Simulation summary

Task: estimate the MACE-MPA-0 (machine-learned potential) result for Co2Ni3Si10 (R-3m, #166) (+1.6% biaxial strain in the (0001) plane).
Answer: volume 13.5 Å3/atom

Task: estimate the GW (G0W0 from PBE) result for AlPS4 (I222) (+2.4% biaxial strain in the (001) plane).
Answer: theoretical E_gap 4.24 eV

Task: estimate the DFT-PBEsol result for ZrNbSi2 (Pmmm) (at 5 GPa).
Answer: minimum optical phonon frequency ω_min at the Γ point (imaginary modes negative) 55.50 cm⁻¹

Task: estimate the HSE06@PBE result for HgAs2O6 (P-31m, #162) (+2.25% biaxial strain in the (0001) plane, other dimensions held).
Answer: theoretical lowest direct band-gap energy E_dir 2.830 eV

Task: estimate the DFT (LDA) result for GeScSbS4 (I-4m2).
Answer: theoretical E_gap 0.00 eV

Task: estimate the DFT (LDA) result for Sc2AlN3 (Immm, #71).
Answer: formation enthalpy -2.06 eV/atom

Q: What does DFT-PBEsol give for GeZr2O6 (I4/mmm, #139)?
A: The volume is 10.4 Å3/atom.

Task: estimate the DFT-PBE result for PdNi3GeSi3 (Pm, #6) (at 8 GPa).
Answer: theoretical E_gap 0.00 eV

Task: estimate the DFT-PBEsol result for NbTi2W3N6 (P3m1, #156).
Answer: volume 9.9 Å3/atom

Task: estimate the PET-MAD-S 1.6 (machine-learned potential) result for Y2Al3N5 (Immm, #71) (on the lattice of Y2Sc3N5) (remark: without LO-TO splitting).
Answer: highest Γ-point phonon frequency 660 cm⁻¹

Q: What does MACE-MPA-0 (machine-learned potential) give for ordered Hf0.5Ti0.5O2 (P2/c, #13) (+0.5% uniaxial strain along [001])?
A: The ΔE vs. the undeformed cell is 0.203 meV/atom and the uniaxial stress (+ tensile, − compressive) is 1.150 GPa.

Task: estimate the DFT-PBE result for SnGeTe2 (Fd-3m) (remark: doubtful: it includes the strain energy of another functional's geometry).
Answer: formation enthalpy -0.16 eV/atom